DFT results

When the reaction Co(tmeda)Cl2* → Co(CH3N(CH3)CH2CHN(CH3)CH3)Cl2* + H* on Co/Si-terminated CoSi2(110) (tmeda: tetramethylethylenediamine) is calculated with rev-vdW-DF2 (remark: this method puts whole depositions too far uphill), the reaction energy (each species adsorbed separately) is 0.02 eV.
When the reaction ZrF4* + SiH3* → ZrF3* + SiH3F* on Si-terminated ZrSi2(021) (axes c < a < b) is calculated with rev-vdW-DF2 (remark: this method puts whole depositions too far uphill), the reaction energy (each species adsorbed separately) is 0.85 eV.
When an O atom (bonded to 2 In and 2 Zn; 3.89 Å from the defect) at an O vacancy holding two H (charge +2; as one H on metal and a hydroxyl; the missing O was bonded to 3 In and 1 Zn; nearest metals Zn at 1.7 Å, In at 2.0 Å, In at 2.6 Å, In at 3.0 Å and In at 3.6 Å) in amorphous In-Zn oxide (In:Zn = 1:3) is calculated with DFT-r2SCAN (remark: such values missed their lab check; a learned potential made the glass), the quadrupole coupling C_Q of ¹⁷O is 1.84 MHz and the field-gradient asymmetry η is 0.43.
When antipolar orthorhombic (Pbca) HfO2 with Er on 6.25% of the cation sites and compensating vacancies on 1.56% of the O sites (clamped to the polar phase's (001) plane at 0% biaxial strain, in its own lowest orientation, one quasi-random Hf30Er2O63 cell) is calculated with r²SCAN+rVV10, the volume per cation site is 33.37 Å³ and the mean in-plane stress (positive if tensile) is 1.0 GPa.
We ran DD-PBE0 on HSE06 geometries on a pair made of a nitrogen dopant on an oxygen site and an yttrium dopant on a hafnium site in HfZrO4 in No. 7 (polar orthorhombic phase, Hf and Zr in alternate (001) planes, charge +3, spin 1/2, on the O site with 2 Hf and 1 Zr at a mean 2.11 Å, about C1 symmetry, nucleus: Zr with 6 O at 1.99 to 2.24 Å and 1 N at 2.26 Å, 2.26 Å from the atom with the most spin) (remark: the isotropic part lacks core polarization) and found that its axial ⁹¹Zr hyperfine coupling b (A∥ = a + 2b) is -5.63 MHz.
When a Ga vacancy near the interface of Al2O3 on GaN(0001) (0.8 Å into the GaN from interface 1, the Ga face, (0001), of GaN against Al2O3) is calculated with DFT-HSE06 (remark: one site in one model; includes a wider rearrangement of the stack; this method missed its lab check), the transition level above valence band of GaN (-2/-3) is 2.18 eV.
We ran PBEsol ΔSCF on r²SCAN geometries on an N atom (bonded to 6 Ti at 2.02 to 2.15 Å; 3.0 Å from the defect's centre; 2.1 Å into the electrode from the electrode's outer plane) at C on N's site (in the electrode's outer plane) in a stack of TiN(001)/m-HfO2(010)/TiN(001) stack (remark: atoms' shifts narrowly missed their lab check; one small model of the interface; the stack has a lower, rebuilt form) and found that its core-level N 1s binding-energy shift (relative to the same atom without the defect) is -0.06 eV, its initial-state part of the N 1s shift (relative to the same atom without the defect) is -0.06 eV and its final-state (screening) part of the N 1s shift (relative to the same atom without the defect) is 0.00 eV.
When the band of the umbrella of CH3 bonded to N (mixed with the antisymmetric deformation of CH3 bonded to N; 7 modes per cell) at the reacting site after the step Hf(NMe2)4 → Hf(NMe2)3* + NMe2* on O/Ru(0001) at θ = 1/4 ML, hcp hollow sites, (2×2) (1.0 nm² surface cell) is calculated with rev-vdW-DF2 (remark: not checked against measurements; the product may have lower forms), the infrared intensity (per cell, field normal to the surface) is 0.9 km/mol.
When a pair made of a zirconium dopant on a hafnium site and a missing oxygen atom in ferroelectric orthorhombic HfO2 (charge +1, spin 1/2, on the O site with 3 Hf at a mean 2.10 Å, about C1 symmetry, nucleus: O with 2 Hf at 2.05 to 2.15 Å and 1 Zr at 2.12 Å, 2.12 Å from the atom with the most spin) is calculated with PBEsol on HSE06 geometries (remark: the electron may be partly the host's own), the isotropic ¹⁷O hyperfine coupling a is -7.37 MHz, the axial ¹⁷O hyperfine coupling b (A∥ = a + 2b) is -3.07 MHz, the quadrupole coupling eQVzz/h of ¹⁷O is 0.76 MHz and the net spin on the atom (in its Voronoi cell) is 0.045 electrons.
We ran RPBE//rev-vdW-DF2 on the surface reaction SiH3Cl(ads) → SiH3(ads) + Cl(ads) on Ni/Si-terminated NiSi(111) initially covered with CO at 8.6 per nm² (supercell area of 1.16 nm²) (remark: not checked against measurements; the surface itself rearranges; the layer rearranges into a higher form than its reference, and a lower one may exist) and found that its reaction energy (each species adsorbed separately) is -0.17 eV.
We ran rev-vdW-DF2 on CH3CHCH2N(CH3)CH3 adsorbed on Al/Cu-terminated θ-CuAl2 (101) slab and found that its net Bader charge on the adsorbate is -0.79 e, its work function change on adsorption (one adsorbate per 1.41 nm²) is -0.77 eV and its highest harmonic wavenumber of the adsorbate is 3038 cm-1.
When a pair made of a sulfur dopant on a nitrogen site and a missing nitrogen atom in zinc-blende BN (charge +1, spin 1/2, about Cs symmetry, nucleus: N with 4 B at 1.54 to 1.56 Å, 3.15 Å from the atom with the most spin, mean of 2 alike) is calculated with DFT-HSE06 (remark: a lower, rearranged state exists), the isotropic ¹⁴N hyperfine coupling a is 9.90 MHz, the axial ¹⁴N hyperfine coupling b (A∥ = a + 2b) is 1.20 MHz, the quadrupole coupling eQVzz/h of ¹⁴N is -0.22 MHz, the field-gradient asymmetry η is 0.55, the net spin on the atom (in its Voronoi cell) is 0.020 electrons and the net s spin on the atom (in its PAW sphere) is 0.003 electrons.
We ran DFT-HSE06 on a pair made of a cadmium dopant on a gallium site and a magnesium dopant on a gallium site in zinc-blende GaP in No. 216 (charge -1, spin 1/2, about Cs symmetry, nucleus: Cd with 4 P at 2.48 to 2.52 Å, part of the defect, 2.52 Å from the atom with the most spin) and found that its net spin on the atom (in its Voronoi cell) is 0.043 electrons, its net s spin on the atom (in its PAW sphere) is -0.005 electrons, its net p spin on the atom (in its PAW sphere) is 0.023 electrons, its net d spin on the atom (in its PAW sphere) is 0.017 electrons and its net f spin on the atom (in its PAW sphere) is 0.001 electrons.
We ran r²SCAN on HSE06 geometries on a pair made of sulfur on a lattice site and zinc on a lattice site in diamond cubic Si in No. 227 (charge +1, spin 1/2, about Cs symmetry, nucleus: Si with 4 Si at 2.36 to 2.37 Å, 3.83 Å from the atom with the most spin, mean of 2 alike) (remark: probably depends on the cell's size; the isotropic part lacks core polarization) and found that its isotropic ²⁹Si hyperfine coupling a is -10.3 MHz and its axial ²⁹Si hyperfine coupling b (A∥ = a + 2b) is -3.91 MHz.
When the reaction Ni(PF3)* → Ni* + PF3* on Ni-terminated δ-Ni2Si(100) (axes b < a < c) precovered with 15.3 Si per nm² (supercell area of 1.05 nm²) is calculated with r²SCAN+rVV10//rev-vdW-DF2 (remark: the same calculation in rev-vdW-DF2 missed its lab check on clean surfaces' barriers), the activation barrier from the adsorbed reactant is 1.22 eV and the reverse activation barrier from the separately adsorbed products is 0.22 eV.
When Li on Al's site next to O on N's site in wurtzite AlN in P63mc (charge -1, atom: O with 3 Al at 1.85 to 1.86 Å and 1 Li at 2.18 Å, part of the defect) is calculated with DFT-r2SCAN, the Bader charge of O (ground state) is -1.71 e.